DFT results

r²SCAN gives a Ga atom (bonded to 6 O; 2.78 Å from the defect) at interstitial H (charge -1; as a hydroxyl; nearest metals Ga at 2.4 Å, In at 2.5 Å, In at 2.6 Å, Ga at 2.6 Å and Ga at 2.8 Å) in amorphous InGaO_x (In/Ga = 1/1) (remark: such values missed their lab check; a learned potential made the glass; it may ionize in a larger cell; metals trap two of the electrons, and in HSE06 such forms are almost never as stable as charge +1; includes a lasting rearrangement of the glass) a ⁷¹Ga QCC (C_Q) of -16.5 MHz and an electric-field-gradient (EFG) asymmetry η of 0.09. r2SCAN with semicore states predicts that a Ga atom (bonded to 4 O at 1.85 to 1.88 Å) in amorphous phase of In-Ga-Zn-O with 1:4:1 cation stoichiometry (undefected host, quenched structure no. 3) (remark: such values missed their lab check; a learned potential made the glass) has a ⁷¹Ga QCC (C_Q) of 15.4 MHz. LAK on r2SCAN geometries gives a Ga atom (bonded to 5 O at 1.86 to 2.09 Å) in amorphous InGaO_x (In/Ga = 2/1) (undefected host, quenched structure no. 6) (remark: such values missed their lab check; a learned potential made the glass; the sign means little, as η is near 1) a ⁷¹Ga QCC (C_Q) of -10.5 MHz. r²SCAN gives a Ga atom (bonded to 5 O; 3.66 Å from the defect) at interstitial H (charge -1; as H on metal; nearest metals Ga at 1.5 Å, Ga at 3.0 Å, Ga at 3.0 Å, Ga at 3.2 Å and Ga at 3.3 Å) in amorphous InGaO_x (In/Ga = 1/5) (remark: such values missed their lab check; a learned potential made the glass; usually not the lowest form at this charge) a ⁷¹Ga QCC (C_Q) of 16.2 MHz and an electric-field-gradient (EFG) asymmetry η of 0.21.